| Crystal | Space group | System | Method | Remark | Result |
|---|---|---|---|---|---|
| AlN | - | Ge-vacancy pair (Ge_Al–V_N), charge -1, spin 1/2, about Cs symmetry, nucleus: Al with 4 N at 1.89 to 1.90 Å, 3.27 Å from the atom with the most spin, mean of 2 alike | HSE06 | this charge is never the stable one; the sign means little, as η is near 1 | ²⁷Al quadrupolar coupling constant -1.91 MHz; EFG asymmetry parameter η 0.96 |
| NbB2 | P6/mmm | oxygen trapped by the niobium vacancy, O in 2-fold B coordination | r2SCAN | not checked against measurements; the real crystal is probably full of vacancies, unlike this ideal one | binding energy E_b between the vacancy and the O interstitial (zero-point vibrations omitted, positive if binding is favourable) 1.24 eV; binding energy E_b between the vacancy and the O interstitial (zero-point vibrations included, positive if binding is favourable) 1.26 eV |
| zinc-blende CdTe | F-43m | F on Te's site, in its lowest form at each charge | DD-r2SCAN | not checked against measurements | lowest principal elastic dipole moment at charge -1 and E_F = E_v (positive sign: defect expands the lattice) -11.8 eV; elastic dipole tensor, middle principal component, q = -1, E_F at VBM, positive if the defect expands the lattice -10.0 eV; maximum eigenvalue of the elastic dipole tensor P_ij for q = -1 and E_F = E_VBM (positive = expansive) -6.7 eV |
| alpha-quartz SiO2 | P3221 | C-Cu pair (C_O–Cu_i), ground-state configuration in each charge state | r2SCAN | not checked against measurements | lowest principal elastic dipole moment at charge -1 and E_F = E_v (positive sign: defect expands the lattice) 3.3 eV; elastic dipole tensor, middle principal component, q = -1, E_F at VBM, positive if the defect expands the lattice 5.4 eV; maximum eigenvalue of the elastic dipole tensor P_ij for q = -1 and E_F = E_VBM (positive = expansive) 10.5 eV |